Simulation summary

crystal; symmetry; theory; remark; result
Ba8Si3GeO16; Pm; r2SCAN; doubtful; harmonic mean of the directional hole effective masses 3.138 mₑ
CsAcF4; P4/mmm; PBEsol; doubtful; harmonic mean of the directional hole effective masses 2.950 mₑ
CsLiZnTe2; P3m1; optB86b-vdW; -; harmonic mean of the directional hole effective masses 0.402 mₑ
PtSiS3; C2/m; EV93; doubtful; harmonic mean of the directional hole effective masses 4.287 mₑ
Ca3Zn3S5Se; P3m1; AK13; -; harmonic mean of the directional hole effective masses 0.608 mₑ
MgZrIrTl; F-43m; TM; -; harmonic mean of the directional hole effective masses 0.507 mₑ
CaMg5P4; P-3m1; r2SCAN; -; "harmonic mean of the directional hole effective masses 0.362 mₑ; Hill shear modulus 36.61 GPa; polycrystalline Young's modulus (Hill) 92.30 GPa; C11 123.7 GPa; C12 52.06 GPa"
Cd2ZnSeTe2; I-4m2; PBEsol; -; "harmonic mean of the directional hole effective masses 0.144 mₑ; Hill shear modulus 17.32 GPa; polycrystalline Young's modulus (Hill) 46.32 GPa; C11 75.58 GPa; C12 26.47 GPa"